Calculated properties

molybdenum diselenide (MoSe2), sheet by HSE06@PBE -> computed E_gap 1.9 eV
ScGaO3 in R-3, +1.5% uniaxial deformation along [11-20] by B3LYP -> computed E_gap 6.4 eV
BiNa2SbO6 in R3, under biaxial strain of +2% in the (0001) plane, other dimensions fixed by HSE06@PBE -> computed E_gap 2.6 eV
HfZr3O8 in P-4m2, +0.75% isotropic strain within the (001) plane by PBE -> computed E_gap 4.0 eV
Ga2InSb3 in C2221 by r2SCAN -> computed E_gap 0.2 eV
B3 aluminum arsenide, -0.5% isotropic strain within the (001) plane by WC -> computed E_gap 1.3 eV; vs lab value: unstrained AlAs (F-43m): band gap = 2.13 eV (indirect)
Ta2SrBa3O9 in P63/mmc by optB88-vdW -> computed E_gap 3.9 eV
fluorite-type magnesium fluoride in Fm-3m, 8 GPa by PBE0 -> computed E_gap 9.9 eV; vs lab value: MgF2 (P42/mnm) at ambient pressure: band gap = 12.0 eV
Sn5CdO6 in P4mm by AM05 (remark: doubtful: the gap is so narrow that the bands may be crossed or inverted) -> computed E_gap 0.1 eV
SnHfSi2O8 in I-4m2, +1.5% shear, axes [100] and [001] by HSE06@PBE -> computed E_gap 4.4 eV
Mo3WTe8 in Pmm2, -2% isotropic strain within the (010) plane by rev-vdW-DF2 -> computed E_gap 0.7 eV
In2Ga3P5 in R3m by HSE03 -> computed E_gap 1.3 eV; vs lab value: Ga0.6In0.4P (alloy, F-43m): band gap = 1.85 eV (approximate; 30-35 nm film made by In ion implantation of GaP(111) and annealing)
GeSn2N4 in P21/m, +3.6% shear strain between [100] and [010] by AM05 -> computed E_gap 0.6 eV
YCaBaSbO6 in F-43m by PBE -> computed E_gap 3.5 eV
SnHfS4 in Imma, under biaxial strain of -2.25% in the (010) plane, other dimensions fixed by AM05 -> computed E_gap 0.2 eV
ReWS4, sheet by vdW-DF-cx -> computed E_gap 0.0 eV